According to HSE06 hybrid DFT, a Si dangling bond with N, N, O back bonds plus an extra OH, near the interface of Si$_2$N$_2$O and Si(001) (3.4 Å into the amorphous Si2N2O from interface 2) (remark: one site in one model; shallow levels aren't counted; a lower structure may be missing; the passivant also bonds to other atoms) has a Fermi-level-independent charge state within the band gap of Si of 0.00 e.